Calculated properties

Compound; Symmetry; Case; Theory; Remark; Result
O4Y2Zn; No. 12; lithium atom occupying a zinc lattice site; HSE06; -; "E(+/-) - E_VBM 0.77 eV; E_CBM - E(+/-) 3.86 eV"
Fr2O12W3Zr; No. 5; zirconium self-interstitial; HSE06; -; "E(4+/3+) - E_VBM 2.95 eV; E_CBM - E(4+/3+) 1.44 eV"
GeSnTe2; No. 160; -; r2SCAN+rVV10; -; "single-layer thickness (outermost atoms, center to center) 5.47 Å; lattice strain on going from bulk to free-standing monolayer -1.6 %; centre-to-centre layer separation in the crystal 8.24 Å; minimum interlayer atom–atom distance 3.77 Å"
2H-WSe2; P63/mmc; Nb on W's site next to interstitial H; HSE06; -; pair binding energy (energy released on pairing) for Nb_W[-] + H_i[+] -> (Nb_W–H_i)[0] 0.67 eV
α-Pt2Si; -; isolated As impurity; r2SCAN; "it replaces Si; with a chemical potential of -1.88 eV for the replaced atom"; solution enthalpy referenced to the pure solute element 0.17 eV
ScAgGe; P-62m; (10-10) surface, ending in half a plane of Ag over Ge and, on the other side, ending in half a plane of Ag over ScAgGe; r2SCAN; -; "average surface formation energy 1.50 J/m2; azimuthally averaged mean surface stress (tensile > 0) 1.1 N/m"
AsGa; -; defect pair of antisite arsenic on the gallium sublattice and a beryllium atom occupying a gallium lattice site; HSE06; -; "pair binding energy (energy released on pairing) for Fermi level at the valence band maximum 0.57 eV; pair binding energy (energy released on pairing) for Fermi level in the middle of the gap 0.38 eV; pair binding energy (energy released on pairing) for Fermi level at the conduction band minimum 0.07 eV; pair binding energy (energy released on pairing) for neutral pair from neutral constituents 1.17 eV"
Ag2Sc(101) slab; No. 139; top layer half a plane of Ag, then Ag and, on the other side, top layer half a plane of Ag, then Sc; r2SCAN; -; "average surface formation energy 1.57 J/m2; azimuthally averaged mean surface stress (tensile > 0) 1.2 N/m"
Co2VAl; Fm-3m; (100) surface, ending in VAl over 2 Co; r2SCAN; -; vacuum work function 4.13 eV
Hf2Ru3Sb2(01-15) slab; No. 160; top layer Ru, then Hf and Ru, from the bulk band edges; HSE06; -; electron affinity χ 2.73 eV
GaP; -; S migration by the interstitial mechanism, zinc-blende, charge 0; r2SCAN; -; E_mig for diffusion in three dimensions 0.86 eV
Al4MnSe8Zn(001) slab; No. 81; top layer half a plane of Al, then 2 Se and MnAl, from the bulk band edges; r2SCAN+rVV10; -; ionisation energy 7.29 eV
CV3Zr3; No. 227; neutral vacant carbon site, C-rich; r2SCAN; -; formation energy 1.91 eV
As2O5; P212121; As vacancy, site 4a at 0.12 0.65 0.9; r2SCAN with HSE06 band edges; further charges may be stable; "E(+/0) - E_VBM 1.79 eV; donor ionization energy (+/0) 1.98 eV; acceptor ionization energy (0/-) 2.42 eV; E_CBM - E(0/-) 1.34 eV; E(-/3-) - E_VBM 2.98 eV; E_CBM - E(-/3-) 0.79 eV"
CaF4Zn; No. 88; hydrogen at an interstitial site, in the growth that favours it most; r2SCAN with HSE06 band edges; -; "E_form at the VBM (q = +1) -3.34 eV; E_form at the VBM (q = -1) 7.46 eV"
Sr2CuO2(CO3); I4/m; (001) surface, ending in half a plane of O over half a plane of O4C4, half a plane of O and Sr; r2SCAN; -; local magnetic moment of the topmost Cu atoms 0.49 Bohr magnetons
B36CSi9Y2(20-1) slab; No. 8; top layer half a plane of Y, then Si, from the bulk band edges; r2SCAN; -; ionisation energy 4.77 eV
γ-NOTa; -; vacant tantalum site, site 4i at 0.19 0 0.8; r2SCAN with HSE06 band edges; -; "E_ZPL (hole capture, initial charge 0) 2.54 eV; relaxation energy for hole capture in charge state 0 0.73 eV; average phonon energy for hole capture in charge state 0 126 meV; classical NMP hole-capture barrier (initial charge state 0) 1.12 eV; Eem (radiative h⁺ capture, initial charge 0) 1.81 eV; FWHM at 300 K of the luminescence from hole capture by a centre of charge 0 0.72 eV"
BaAu2Se2; I41/amd; (001) surface, ending in Se over half a plane of Ba and 2 Au, from the bulk band edges; r2SCAN+rVV10; -; ionisation energy 4.73 eV
BaCu2O7Si2(011) slab; No. 62; top layer O, then O and Si; r2SCAN; -; local magnetic moment of the topmost Cu atoms 0.60 Bohr magnetons
Bi4S3Se3; No. 26; nitrogen atom occupying a sulfur lattice site, site 2a at 0 0.31 0.87; HSE06; further charges may be stable; "E(3+/+) - E_VBM 0.67 eV; E_CBM - E(3+/+) 1.01 eV; E(+/-) - E_VBM 0.77 eV; E_CBM - E(+/-) 0.91 eV"
BaCu2F2Se2Sr; No. 99; magnesium atom occupying a copper lattice site, in the growth that favours it most; r2SCAN with HSE06 band edges; further charges may be stable; "E_form at the VBM (q = +1) 0.80 eV; E_form at the VBM (q = -1) 5.39 eV"
IrSSb; No. 61; fluorine atom occupying a sulfur lattice site, in the growth that favours it most; r2SCAN with HSE06 band edges; further charges may be stable; defect formation energy E^f for a mid-gap Fermi level 1.70 eV
Nd2O5S2Ti2; No. 139; zirconium atom occupying a neodymium lattice site, in the growth that favours it most; r2SCAN with HSE06 band edges; further charges may be stable; E_form at the VBM (q = +1) -1.32 eV
low quartz (O2Si); -; defect pair of a sulfur atom occupying an oxygen lattice site and copper at an interstitial site; PBE0; "the host may rearrange around S_O–Cu_i(-1); the host may rearrange around Cu_i(-1)"; pair binding energy (energy released on pairing) for S_O[0] + Cu_i[-] -> (S_O–Cu_i)[-] 0.62 eV
h-BN; P63/mmc; Mg on B's site next to interstitial H; HSE06; -; "pair binding energy (energy released on pairing) for Mg_B[0] + H_i[+] -> (Mg_B–H_i)[+] 2.33 eV; pair binding energy (energy released on pairing) for Mg_B[-] + H_i[+] -> (Mg_B–H_i)[0] 3.47 eV; pair binding energy (energy released on pairing) for Mg_B[-] + H_i[-] -> (Mg_B–H_i)[2-] -0.32 eV"
ThZn4(001) slab; No. 139; top layer Th, then Zn; r2SCAN; -; vacuum work function 2.81 eV
CdGeN2; Pna21; (010) surface, ending in N over CdGe, from the bulk band edges; HSE06; -; electron affinity χ 4.33 eV
Ba4Ga2O7; No. 14; self-trapped electron polaron; r2SCAN; -; "self-trapping energy 0.53 eV; Ec − Et 2.49 eV; energy cost of the lattice distortion 1.96 eV; hopping activation energy Ea 0.53 eV"
Au3Bi4Sm3; No. 220; barium atom occupying a gold lattice site, in the growth that favours it most; r2SCAN+rVV10 with HSE06 band edges; -; "E_form at the VBM (q = +1) 5.07 eV; E_form at the VBM (q = 0) 5.83 eV; E_form at the VBM (q = -1) 6.37 eV; E_form at the VBM (q = -2) 7.45 eV; E_form at the VBM (q = -3) 8.77 eV"
wurtzite CuH(10-10) slab; -; top layer CuH, then CuH, from the bulk band edges; HSE06; -; electron affinity χ 3.54 eV
post-aragonite BaCO3; -; lithium at an interstitial site; HSE06; further charges may be stable; "E(+/0) - E_VBM 4.93 eV; donor ionization energy (+/0) 1.54 eV"